Simulation summary

With LDA, we obtain for MgHf2Ni4Al (10-10) (space group #164) (7.1-Å-thick slab) (remark: doubtful: it includes the strain energy of another functional's geometry) a surface energy per unit area of 2.84 J/m^2. With HSE06, we obtain for the (10-10) surface of MoVC2 (space group P-3m1) (12.4 Å film) (remark: doubtful: it includes the strain energy of another functional's geometry) a surface energy per unit area of 2.07 J/m^2. Calculations on PtNiGe2 (010) (space group #11) (5.4-Å-thick slab) with PBEsol yield a surface energy per unit area of 1.52 J/m^2. With MACE-MPA-0 (machine-learned potential), we obtain for the (100) surface of Rb2VCl3F (space group Immm) (6.3 Å film) (remark: not the ground state) a surface energy per unit area of 0.23 J/m^2. With HSE06, we obtain for BaScAu (100) (space group #129) (12.0-Å-thick slab) (remark: doubtful: it includes the strain energy of another functional's geometry) a surface energy per unit area of 0.67 J/m^2. With r²SCAN, we obtain for SrAu3 (11-20) (space group #166) (9.3-Å-thick slab) a surface energy per unit area of 0.78 J/m^2. With WC, we obtain for Cs2HgF4 (001) (space group #139) (21.4-Å-thick slab) (remark: doubtful: it includes the strain energy of another functional's geometry) a surface energy per unit area of 0.17 J/m^2. With WC, we obtain for BaPt2InSn (010) (space group #11) (7.0-Å-thick slab) (remark: doubtful: it includes the strain energy of another functional's geometry) a surface energy per unit area of 0.97 J/m^2.